Computed values

PBEsol ΔSCF on HSE06+D3(BJ) geometries predicts that an O atom (bonded to 1 H at 0.97 Å and 2 Hf at 2.10 to 2.17 Å; bonded to the added H; 1.1 Å into the amorphous HfO2 from the interface) at Cl on S's site with added H (charge +1; spin moment 1 μB; 0.6 Å into the monolayer MoS2 from the interface) in a stack of a-HfO2 on monolayer MoS2 (remark: atoms' shifts narrowly missed their lab check; one small model of the interface) has an initial-state part of the O 1s shift (relative to the mean line inside the amorphous HfO2 without the defect) of 1.01 eV and a final-state (screening) part of the O 1s shift (relative to the mean line inside the amorphous HfO2 without the defect) of 0.44 eV.

DD-RSH-CAM gives Ce on Zr's site in ZrSiO4 (I41/amd) (remark: less sure for a partly filled d or f shell; not checked against measurements) a transition level above valence band (0/-1) of 4.65 eV and a transition level below conduction band (0/-1) of 3.35 eV.

non-spin-polarized r2SCAN+rVV10//rev-vdW-DF2 in VASP predicts that the reaction O2* → 2 O* on ZrSi2(021) (remark: the same calculation in rev-vdW-DF2 missed its lab check; these minima needn't be the lowest) has a forward barrier from the local minimum just before the transition state of 0.100 eV and a reverse barrier from the local minimum just after the transition state of 5.004 eV.

PBEsol at r2SCAN's lattice gives the (C_As + As_Ga) complex in zincblende gallium(III) arsenide (0 charge state, C_3v configuration) a bond length C-As (at the defect, 64-site cell, one k-point) of 2.058 Å.

r2SCAN predicts that an extra C atom in amorphous TiSi (in one cell, at the most stable site, with nearby atoms Ti 2.06, Ti 2.10, Ti 2.13, Ti 2.19, Ti 2.19, Ti 2.21 Å away) (remark: a most stable site has a host atom moved to another place, and a lower one may have been missed; a learned potential made the glass) has a Bader charge of C of -1.93 e, a rough partial volume of C of 5.8 Å³ and a largest displacement of a host atom (one of Si) of 3.35 Å.

DD-r2SCAN gives P on Si's site next to interstitial H in α-quartz SiO2 (P3221) (net spin 1 μB at charge -1 and 0 μB at charge -2, in a metastable form at charge -2) (remark: one charge is never the lowest (negative U); a lower electronic state was found; the pair isn't bound at some charges; one vibration describes it poorly; such values missed their lab check) a Huang Rhys factor (charge -1, from the geometry of charge -2) of 67, an effective phonon energy (charge -1, along the -1/-2 configuration coordinate) of 39 meV, a Huang Rhys factor (charge -2, from the geometry of charge -1) of 100, an effective phonon energy (charge -2, along the -1/-2 configuration coordinate) of 21 meV and an emission width at 0 K (hole capture at charge -2) of 0.61 eV.

HSE06 on r2SCAN+rVV10 geometries predicts that cubic rocksalt (B1) AlN with lithium and phosphorus substituting 12.5% and 12.5% of the cations, respectively (zero stress, one Al36Li6P6N48 special quasirandom structure (SQS)) (remark: this method missed its lab check) has a calculated band gap (counting any defect levels) of 3.13 eV.

BEEF-vdW on rescaled rev-vdW-DF2 geometries gives outward F diffusion at the Si-terminated (10-11) facet of hexagonal MoSi2 (least strongly bound atom of the F adlayer (5.6 nm⁻², 4 per cell), from its lowest-energy site within 2.15 Å below the surface to its lowest-energy adsorption site, other adatoms remaining on the surface) (remark: not checked against measurements; metastable, as a structure with a displaced host atom lies lower; the saddle leads to a state with another adatom moved; not the effective barrier, as the route passes a lower minimum that would trap the atom) an energy of the saddle point relative to the starting site (without zero-point energy) of 0.22 eV.